When Mo(CO)6 adsorbed on a full inhibitor layer of butylamine (bound by BuNH2 → C4H10N* + ½ H2; 5.6 per nm²), less one molecule per cell, on pristine TiN(100) (surface cell area 1.78 nm²) is calculated with r2SCAN+rVV10 (remark: not checked against measurements; the adsorbed precursor has a lower state, perhaps behind a barrier), the molecular adsorption energy (negative if bound) is -0.48 eV.
We ran optB88-vdW//r2SCAN+rVV10 on (cyclopentadienyl)trimethoxohafnium adsorbed on a full inhibitor layer of acetylacetone (enol) (bound by Hacac + OH* → C5H7O2* + H2O; 3.3 per nm²), less one molecule per cell, on amorphous HfO2 surface bearing 6.7 OH groups per nm² (surface cell area 1.19 nm²) (remark: not checked against measurements; one patch of a glass that a learned potential made) and found that its molecular adsorption energy (negative if bound) is -1.09 eV.
We ran r2SCAN+rVV10 on HfCl4 adsorbed on a full inhibitor layer of octylphosphonic acid (bound by OctPO3H2 + OH* → PC8H18O3* + H2O; 4.1 per nm²) on amorphous SiO2 surface bearing 4.1 OH groups per nm² (surface cell area 1.45 nm²) (remark: not checked against measurements; one patch of a glass that a learned potential made; the slab has a lower form) and found that its molecular adsorption energy (negative if bound) is -0.49 eV.
We ran r2SCAN+rVV10 on tetrakis(dimethylamido)hafnium adsorbed on a full inhibitor layer of (dimethylamino)dimethyl(3,3,3-trifluoropropyl)silane (bound by SiMe2(C2H4CF3)(NMe2) → SiC6H13NF3* + CH3*; 1.3 per nm²) on bare W(110) slab (surface cell area 1.48 nm²) (remark: not checked against measurements; the inhibitors move aside, over an unknown barrier) and found that its molecular adsorption energy (negative if bound) is -1.13 eV.